When SOCl2 adsorbed on α-cristobalite SiO2(101) with 2.4 –OSi(CH3)3 and 2.4 –OH per nm² (coverage 0.61 per nm², reacted: CH3SOCl2 (with CH3 from the surface, on Si)) is calculated with ωB97M-V//r²SCAN+rVV10 (remark: not checked against measurements; one of several forms of this termination; other products may be lower), the adsorption energy of the reacted state relative to the gas-phase molecule (negative if exothermic) is -0.92 eV. We ran ωB97M-V//r²SCAN+rVV10 on O3 adsorbed on bare GaAs(110) (coverage 0.74 per nm², reacted: split into O2 (on As and Ga) and O (on Ga), 1 O-O bond opened) (remark: the same calculation in r2SCAN+rVV10 missed its lab check; other products may be lower) and found that its adsorption energy of the reacted state relative to the gas-phase molecule (negative if exothermic) is -5.21 eV. When Ta(NtBu)(NEt2)3 adsorbed on amorphous Al2O3 with 7.2 OH per nm² (coverage 0.45 per nm², reacted: TaC16H41N4 (with H2 from the surface, on O)) is calculated with rev-vdW-DF2//r²SCAN+rVV10 (remark: not checked against measurements; one small patch, and a learned potential made the glass; the surface is metastable, as it has a lower form; other products may be lower), the adsorption energy of the reacted state relative to the gas-phase molecule (negative if exothermic) is -1.81 eV. When NH2 adsorbed on θ-TaN(0001), with a full layer of NH in the places of the next N (coverage 1.12 per nm², reacted: NH3 (with H from the surface, unbound)) is calculated with rev-vdW-DF2 (remark: not checked against measurements; an idealized termination; other products may be lower), the adsorption energy of the reacted state relative to the gas-phase molecule (negative if exothermic) is -1.93 eV.